First-principles data

| Crystal | Case | Method | Remark | Bader atomic charge q(O) in the electronic ground state [e] | O Bader charge (core-hole state, incl. hole charge) [e] |
|---|---|---|---|---|---|
| a-HfO₂ with OH coverage of 6.7 nm⁻² | surface O atom (bonded to 2 Hf, and to Zr of the adsorbate; 1.4 Å below the adsorbate-free surface's top heavy atom) beside the adsorbed product of the step O-H* + Zr(NMe2)4 → O-Zr(NMe2)3* + HNMe2, adsorption density 0.84 nm⁻² | r²SCAN on r²SCAN+rVV10 geometries | one small patch, and a learned potential made the glass; the product may have lower forms | -1.31 | -0.80 |